Simulation summary

We ran PET-OMAD-S (machine-learned potential) on MgCuAl [Imma] (at 20 GPa) and found that its frequency of the lowest Γ-point optical mode (negative values denote imaginary frequencies) is 112.2 cm^-1.
When tetragonal SnGaMn [I4mm] (+0.5% (001) biaxial strain) is calculated with DFT-r2SCAN, the magnetization M is 0.0 Bohr magnetons per atom.
When trigonal AlSc<sub>2</sub>N<sub>3</sub> [P-3m1] (+1.6% (0001) biaxial strain) is calculated with DFT-r2SCAN (remark: without LO-TO splitting), the ω<sub>max</sub>(Γ) is 698 cm^-1.
When orthorhombic Si<sub>3</sub>Al<sub>5</sub> [Cmmm] is calculated with DFT-r2SCAN, the density ρ is 3.020 g/cc, the average nearest-neighbor distance ⟨d<sub>NN</sub>⟩ is 2.704 angstrom, the cell length a is 7.544 angstrom, the b lattice parameter is 8.104 angstrom, the length of lattice vector c is 3.942 angstrom and the average nearest-neighbor distance at the 12-coordinate Si site is 2.775 angstrom.
When trigonal Al<sub>4</sub>CuAg<sub>2</sub>Ir [P3m1] (+0.8% [11-20] uniaxial strain) is calculated with DFT-r2SCAN, the cell length a is 4.219 angstrom, the length of lattice vector c is 8.122 angstrom, the density ρ is 7.641 g/cc, the average nearest-neighbor distance ⟨d<sub>NN</sub>⟩ is 2.544 angstrom, the minimum first-shell coordination distance d<sub>min</sub> of Cu is 2.438 angstrom and the maximum first-shell Cu–neighbour separation r<sub>max</sub> is 2.908 angstrom.
We ran PET-OMAD-S+D3(BJ) (machine-learned potential) on orthorhombic Cd<sub>3</sub>Zn<sub>2</sub>SSe<sub>4</sub> [Imm2] (+0.75% (001) biaxial strain) (remark: without LO-TO splitting) and found that its ω<sub>max</sub>(Γ) is 297 cm^-1.
When HgCu4 [I4/m] is calculated with HISS, the frequency of the lowest Γ-point optical mode (negative values denote imaginary frequencies) is 101.1 cm^-1.
When NiNbAl2 [P4/mmm] is calculated with DFT-PBEsol (remark: without LO-TO splitting), the ω<sub>max</sub>(Γ) is 398 cm^-1.